Computed values

Crystal, Space group, System, Theory, Remark, Substitution energy [eV]
RbEuS2, R-3m, "P substituting for S, 1 in 14", GGA-PBEsol, -, 2.69
chalcopyrite magnesium silicon phosphide, -, "sulfur-for-phosphorus substitution (S_P), 1-in-20 replacement", HSE, doubtful: it includes the strain energy of another functional's geometry, 0.55
YPt₂Si, Pnma, "germanium-for-silicon substitution (Ge_Si), 1-in-8 replacement", PET-OMat-S (machine-learned potential), -, 0.56
NbO, Pm-3m, "In substituting for Nb, 1 in 12", HSE, -, 3.09
chalcopyrite zinc germanium phosphide, I-42d, "palladium-for-zinc substitution (Pd_Zn), 1-in-8 replacement", SevenNet-0 (machine-learned potential), -, 0.02
MoP₂ (molybdenum diphosphide), Cmc2₁, "gold-for-molybdenum substitution (Au_Mo), 1-in-12 replacement", HSE, -, 4.48
Cs₂PbGeBr₆, I4/mmm, "iodine-for-bromine substitution (I_Br), 1-in-18 replacement", HSE, -, 0.47
Gd₇RuI₁₂, R-3, "hafnium-for-gadolinium substitution (Hf_Gd) (6-fold site), 1-in-14 replacement", r²SCAN, -, 2.84
Ga₇P₄As₃, Imm2, "lead-for-gallium substitution (Pb_Ga) (next to 3 As and 1 P), 1-in-14 replacement", PET-OMAD-S (machine-learned potential), -, 1.66
Zn2SeTe, P3m1, "In substituting for Zn (next to 1 Se and 3 Te), 1 in 18", r2SCAN+D4, doubtful, 1.54
Ba5SSe4, Immm, "Cl substituting for Se (site 2 of 2), 1 in 20", r²SCAN, -, 0.08
HfV₂O₇ (hafnium pyrovanadate), Pa-3, "antimony-for-hafnium substitution (Sb_Hf), 1-in-4 replacement", rev-vdW-DF2, doubtful: it includes the strain energy of another functional's geometry, 7.84
D024 TiPd₃, -, "manganese-for-titanium substitution (Mn_Ti) (site 2 of 2), 1-in-12 replacement", r²SCAN, -, 0.39
In3GaAs3Sb, Pm, "Cd substituting for In (next to 2 As and 2 Sb), 1 in 12", SOGGA, -, 0.52
rock-salt TiC, Fm-3m, "S substituting for C, 1 in 27", HSE, -, -0.37
ilmenite-type CuVO₃, R-3, "tantalum-for-copper substitution (Ta_Cu), 1-in-8 replacement", r²SCAN, -, -4.54
TiSe₂ (titanium diselenide), -, "arsenic-for-selenium substitution (As_Se) in a sheet, 1-in-24 replacement", GGA-PBEsol, -, 1.65
Ta2PdS6, C2/m, "Te substituting for S (site 2 of 3), 1 in 18", LDA, doubtful: it includes the strain energy of another functional's geometry, 1.25
Ca₅In, P4/mmm, "magnesium-for-indium substitution (Mg_In), 1-in-4 replacement", mBEEF, doubtful: it includes the strain energy of another functional's geometry, 0.98
BaCu₂O₂, I4₁/amd, "manganese-for-copper substitution (Mn_Cu), 1-in-12 replacement", r2SCAN+rVV10, doubtful: it includes the strain energy of another functional's geometry, -0.28
Rb₂KAu₃Bi₂, R-3m, "tellurium-for-bismuth substitution (Te_Bi), 1-in-8 replacement", r²SCAN, doubtful, -0.50
Zr₄MoIr₃, I4/mmm, "ruthenium-for-iridium substitution (Ru_Ir) (site 2 of 2), 1-in-12 replacement", AM05, doubtful: it includes the strain energy of another functional's geometry, 0.44
Y₄PtSe₂S, P2/m, "lutetium-for-yttrium substitution (Lu_Y) (next to 1 Pt, 2 S and 3 Se), 1-in-16 replacement", r²SCAN, -, 0.38
LaCu2Ga3, P6/mmm, "Hg substituting for Ga, 1 in 18", HSE, -, 0.50
Ti₂Pt₉In, P4/mmm, "tungsten-for-titanium substitution (W_Ti), 1-in-4 replacement", GGA-PBEsol, -, 2.87
NbSe₂ (niobium diselenide), P-6m2, "iridium-for-niobium substitution (Ir_Nb) (site 1 of 3), 1-in-12 replacement", PET-MAD-S 1.6 (machine-learned potential), doubtful: it includes the strain energy of another functional's geometry, 2.48
BaH₅O₃Br, P4/nmm, "sulfur-for-bromine substitution (S_Br), 1-in-4 replacement", vdW-DF2, doubtful: it includes the strain energy of another functional's geometry, 2.58
chalcopyrite silver indium telluride, -, "bromine-for-tellurium substitution (Br_Te), 1-in-16 replacement", GGA-PBEsol, -, 0.21
Sc₁₂InAl₃, P4/mmm, "cadmium-for-aluminum substitution (Cd_Al) (site 2 of 2), 1-in-6 replacement", r²SCAN, -, 0.47
monoclinic Ba₂BiTaO₆, -, "ruthenium-for-tantalum substitution (Ru_Ta), 1-in-4 replacement", vdW-DF-C09, doubtful: it includes the strain energy of another functional's geometry, 7.43
SrGa₃Al₄, P4/mmm, "tin-for-aluminum substitution (Sn_Al), 1-in-16 replacement", HSE, doubtful, 0.56
CrVO4-type thallium(III) phosphate, -, "indium-for-thallium substitution (In_Tl), 1-in-6 replacement", BLYP, doubtful: it includes the strain energy of another functional's geometry, -2.66